formula & space group & case & method & remark & result \\
\hline
AuZr$_3$Hf$_3$Sb$_2$ & No. 189 & - & r2SCAN+SOC & - & DOS near E$_F$ (about ±0.2 eV) 0.542 states/eV per atom \\
RhCu3 & I4/mmm & (100) surface, 5.5 Å film & PBEsol & - & DOS near E$_F$ (about ±0.2 eV) 1.123 states/eV per atom \\
Ga$_2$IrRuSr & No. 119 & (100)-oriented surface, 8.5 Å film & HSE06 & - & DOS near E$_F$ (about ±0.2 eV) 0.377 states/eV per atom \\
CuYbAs$_2$ & No. 129 & (100)-oriented surface, 5.8 Å film & PBEsol & - & DOS near E$_F$ (about ±0.2 eV) 1.558 states/eV per atom \\
Ni$_2$Fe$_3$ & No. 53 & (100)-oriented surface, 4.0 Å film & r2SCAN & - & DOS near E$_F$ (about ±0.2 eV) 0.890 states/eV per atom; degree of spin polarisation around E$_F$ -68.07 %; largest local magnetic moment (spin contribution) 2.926 μB \\
Sc$_2$SiS & No. 166 & (11-20)-oriented surface, 7.4 Å film & r2SCAN+rVV10 & - & DOS near E$_F$ (about ±0.2 eV) 0.373 states/eV per atom \\
GaInTi$_4$ & No. 12 & (110)-oriented surface, 11.4 Å film & PBEsol & - & DOS near E$_F$ (about ±0.2 eV) 1.182 states/eV per atom \\
VCr8 & I4/mmm & - & r2SCAN & - & DOS near E$_F$ (about ±0.2 eV) 0.531 states/eV per atom \\
LuHCl & No. 166 & - & vdW-DF-cx & - & DOS near E$_F$ (about ±0.2 eV) 0.144 states/eV per atom \\
Au$_2$PdMg$_8$ & No. 71 & (001)-oriented surface, 6.2 Å film & r2SCAN+SOC & doubtful & DOS near E$_F$ (about ±0.2 eV) 0.385 states/eV per atom \\
YS & - & (001)-oriented film, about 11 Å thick, with Gd for the outermost Y & PBEsol & - & DOS near E$_F$ (about ±0.2 eV) 0.933 states/eV per atom; degree of spin polarisation around E$_F$ -48.99 %; largest local magnetic moment (spin contribution) 6.788 μB \\
Ni$_2$Co$_5$Rh & No. 59 & (100)-oriented surface, 4.0 Å film & r2SCAN & - & DOS near E$_F$ (about ±0.2 eV) 0.829 states/eV per atom; largest local magnetic moment (spin contribution) 2.030 μB \\
Pt2AuTe3 & P-3m1 & (0001) surface, 10.2 Å film & HSE06 & - & DOS near E$_F$ (about ±0.2 eV) 0.226 states/eV per atom \\
L12 MnPt3 & Pm-3m & (311) surface, 5.8 Å film & PBEsol+SOC & - & DOS near E$_F$ (about ±0.2 eV) 1.055 states/eV per atom; largest local magnetic moment (spin contribution) 3.912 μB; maximum magnitude of the site-projected orbital moment 0.044 μB \\
PtGaGe & F-43m & (110) surface, 8.4 Å film & v2-sregTM & doubtful & DOS near E$_F$ (about ±0.2 eV) 0.509 states/eV per atom \\
Cu$_2$YbSi$_2$ & No. 139 & (100)-oriented surface, 3.9 Å film & PBEsol & doubtful & DOS near E$_F$ (about ±0.2 eV) 1.712 states/eV per atom \\
Zn$_5$Pd & No. 65 & (010)-oriented surface, 5.8 Å film & N12 & doubtful & DOS near E$_F$ (about ±0.2 eV) 0.409 states/eV per atom \\
Ta$_2$Si & No. 62 & (100)-oriented surface, 13.4 Å film & r2SCAN & - & DOS near E$_F$ (about ±0.2 eV) 0.529 states/eV per atom \\
TiAlSiN & No. 186 & (10-10)-oriented surface, 9.8 Å film & PBEsol & doubtful: the cells may differ in a second way, such as a distortion that only some of them made, so their differences needn't come from the stated change & DOS near E$_F$ (about ±0.2 eV) 0.531 states/eV per atom \\
AgCuAu2Sn2 & Cmme & (010) surface, 13.3 Å film & LDA & - & DOS near E$_F$ (about ±0.2 eV) 0.375 states/eV per atom \\
CaSr$_2$Ba$_3$ & No. 65 & (100)-oriented surface, 6.6 Å film & PBEsol & doubtful & DOS near E$_F$ (about ±0.2 eV) 1.320 states/eV per atom \\
PdCo$_3$ & No. 221 & (111)-oriented surface, 8.3 Å film & PBEsol & - & DOS near E$_F$ (about ±0.2 eV) 0.993 states/eV per atom; degree of spin polarisation around E$_F$ -71.54 %; largest local magnetic moment (spin contribution) 1.801 μB \\
NiPtCo$_4$ & No. 25 & (110)-oriented surface, 6.2 Å film & r2SCAN & - & DOS near E$_F$ (about ±0.2 eV) 0.913 states/eV per atom; degree of spin polarisation around E$_F$ -63.16 %; largest local magnetic moment (spin contribution) 2.094 μB \\
AgZr$_5$ & No. 123 & (101)-oriented surface, 6.1 Å film & v2-sregTM & - & DOS near E$_F$ (about ±0.2 eV) 1.494 states/eV per atom \\